* LiCa2Pd2 (Immm), compare: mixture: LDA volume in LDA 19.87 Å³ per atom, formation energy in LDA -0.619 eV per atom